Calculated properties

r2SCAN+rVV10 predicts that the band of the antisymmetric N-H stretch of NH2 bonded to Si (one mode per cell) at the reacting site before the step N-HfCl3* + N2H4 → N-HfCl2(NHNH2)* + HCl (earlier: HfCl4 binds at N-H and loses Cl as HCl) on (0001)-oriented β-Si₃N₄ with 6.0 NH₂ and 6.0 NH surface species per nm² (cell area 1.5 nm²) (remark: such values missed their lab check in r2SCAN+rVV10) has an ω_harm of 3641 1/cm, a Morse-estimated fundamental ν01 of 3483 1/cm and a vibrational wavenumber in the harmonic approximation with hydrogen exchanged for deuterium of 2684 1/cm.
hybrid DFT (HSE06) gives substitutional osmium on the gallium site (OsGa) in wurtzite gallium mononitride (charge 0, spin 1/2, about Cs symmetry, nucleus: Ga with 4 N at 1.94 to 1.97 Å, 3.32 Å from the atom with the most spin, mean of 2 alike) (remark: the isotropic part lacks core polarization) a ⁶⁹Ga principal hyperfine coupling constant (smallest in magnitude) of 29.0 MHz, a ⁶⁹Ga A-tensor eigenvalue of intermediate magnitude of 29.4 MHz and a largest-magnitude principal value of the ⁶⁹Ga hyperfine tensor of 34.1 MHz.
r2SCAN+rVV10 predicts that 2H-MoSe2 (P63/mmc) with Br on 2.08% of the Se sites (6.7×10²⁰ cm⁻³) (bulk layered crystal, periodic array of neutral dopants, at the undoped r2SCAN+rVV10 lattice, site symmetry 3m) (remark: not checked against measurements; the moment in the relaxation may come from a coarse k-mesh) has a supercell magnetic moment per dopant atom of 0.32 Bohr magnetons.
ωB97X-D3(BJ) gives the product complex of the gas-phase protolysis ScCp2Cl + HI → ScCpClI + CpH (singlet) a S − S(separated reactants) at 298 K and 1 bar of -141.0 J/(mol K) and a Hirshfeld group charge Q of the atoms originating from the first reactant of 0.20 e.
r2SCAN molecular dynamics predicts that the recoil ejection of Br from the surface of clean Si(100)-p(2×2) buckled-dimer surface after addition of 5.1 Br atoms per nm² (T = 0 K, cell area A = 1.18 nm², E_recoil = 4.966 eV, outward and ⊥ surface, outermost Br bound to 1 surface Si, single trajectory) has an atomic-sphere-projected spin magnetic moment of the bromine at 16.03 fs into the trajectory of 0.00 Bohr magnetons, an atomic-sphere-projected spin magnetic moment of the bromine at 34.46 fs into the trajectory of 0.00 Bohr magnetons, an atomic-sphere-projected spin magnetic moment of the bromine at 52.82 fs into the trajectory of 0.00 Bohr magnetons, an atomic-sphere-projected spin magnetic moment of the bromine at 80.64 fs into the trajectory of 0.30 Bohr magnetons, an atomic-sphere-projected spin magnetic moment of the bromine at 112.44 fs into the trajectory of 0.44 Bohr magnetons and an atomic-sphere-projected spin magnetic moment of the bromine at 152.18 fs into the trajectory of 0.45 Bohr magnetons.
detailed balance with unit sticking on r2SCAN+rVV10//rev-vdW-DF2 predicts that HN(CH₃)₂ on Pt(111) (remark: the same calculation in rev-vdW-DF2 missed its lab check on binding energies) has a log10 of the desorption rate constant in s⁻¹ at 200 °C of -0.5, a log10 of the desorption rate constant in s⁻¹ at 300 °C of 2.5 and a log10 of the desorption rate constant in s⁻¹ at 400 °C of 4.6.
r2SCAN+rVV10 predicts that the band of the antisymmetric C-H stretch of CH3 bonded to N (the highest in wavenumber of 3 such; 2 modes per cell) at the reacting site after the step SiMe2(NMe2)2 → SiMe2(NMe2)* + NMe2* on bare monoclinic HfO2(-111) (1.3 nm² cell) (remark: such values missed their lab check in r2SCAN+rVV10; the product may have lower forms) has an intensity-weighted harmonic frequency ΣI_iω_i/ΣI_i of 3123 1/cm, a Morse-estimated fundamental ν01 of 2993 1/cm and a vibrational wavenumber in the harmonic approximation with hydrogen exchanged for deuterium of 2315 1/cm.
rev-vdW-DF2 predicts that the reaction SiH3CH3* → SiH2CH3* + H* on Si-terminated CoSi2(111) precovered with 2.7 Me-amd per nm² (1.49 nm² cell, Me-amd: N,N'-dimethylacetamidinate) (remark: this method missed its lab check on clean surfaces' barriers; the layer has a lower arrangement that the search missed; counts from the reactant's rearranged layer; the top may be too high, as its layer is in a higher form than the reactant's; the clean surface's cell may differ in width; it binds differently on the clean surface) has a TS energy shift, covered minus clean surface, gas-referenced of 0.31 eV.
LAK on r2SCAN geometries predicts that InGaZnO4 (R3m) with Ge on 11.1% of the Zn sites (1.4×10²¹ cm⁻³) (crystal with Ga and Zn in separate layers, periodic array of neutral dopants, at the undoped r2SCAN lattice, site symmetry m, no spin-orbit coupling) (remark: not checked against measurements) has an EF relative to the CB edge (undoped host, rigid bands, equal number of added electrons) of 1.848 eV and a density of states at EF with the host bands unperturbed and EF shifted to give the same electron concentration of 3.1e+21 per eV per cm³.
LDA + Kubo-Greenwood on PBEsol geometries predicts that Ni₃₆Al₂₄N₄₀ with an amorphous structure (melt-quench amorphous model, initially aligned spins, no thermal disorder, ρ = ρ↑ρ↓/(ρ↑ + ρ↓)) (remark: the same calculation in PBEsol missed its lab check on glasses; spin mixing could raise it; the true value may be far higher, owing to localization; functionals differ widely on it; some light atoms bonded to each other; its elements have begun to separate, so it may depend on the cell's size; not fully relaxed; a learned potential made the glass) has a zero-temperature resistivity of 465 μΩ-cm.
r2SCAN+rVV10 predicts that an individual Pd atom on an uncovered TaC(100) substrate (remark: this method missed its lab check on barriers) has an adatom migration barrier for hopping in the most favorable direction of 0.325 eV.
r2SCAN+rVV10 gives rock salt AlN with B on 8.33% of the cation sites and Gd on 8.33% of the cation sites (stress-free, one quasi-random Al40B4Gd4N48 cell) an effective coordination number around N of 4.1 and an average bond length of N of 1.894 Å.
PBEsol on r2SCAN geometries gives Mn migration by the vacancy mechanism in MoP (space group P-6m2) (on P's site, paired with a vacancy of P) (remark: not checked against measurements) a vacancy–solute binding energy, positive for attraction of 0.01 eV.
RPBE//rev-vdW-DF2 predicts that *RuF₅ → *RuF₄ + *F on Ru(0001) predosed with silicon to 11.8 atoms nm⁻² (surface cell area 1.02 nm²) (remark: the layer has a lower arrangement that the search missed; an earlier saddle may be higher; a reactant or product has no intact minimum; further bonds break past the saddle) has an apparent activation barrier, referenced to the gas-phase reactant of -3.68 eV.
ωB97X-D3(BJ) gives the transition state of the gas-phase ligand exchange SiHCl3 + SiF4 → SiCl3F + SiHF3 (singlet path) a r(Si–H) for the bond being broken of 1.66 Å, a MBO of the breaking Si–H bond of 0.47, a r(Si–F) for the bond being broken of 1.83 Å, a MBO of the breaking Si–F bond of 0.60, a forming Si–F bond length of 1.83 Å and a Mayer bond order (MBO) of the Si–F bond being formed of 0.60.
r2SCAN+rVV10 predicts that the band of the skeletal bend at CH bonded to two C (mixed with the C-C stretch of CH bonded to two C; bend of CH bonded to two C; the highest in wavenumber of 4 such; one mode per cell) at the reacting site after the step O-H* + SiPh(OMe)3 → O-SiPh(OMe)2* + MeOH on hydroxylated α-Al₂O₃(0001) slab bearing 15.3 bridging OH per square nanometer of surface (cell area 1.4 nm²) (remark: the product may have lower forms) has a weight of the assigned motion in the band of 42 %.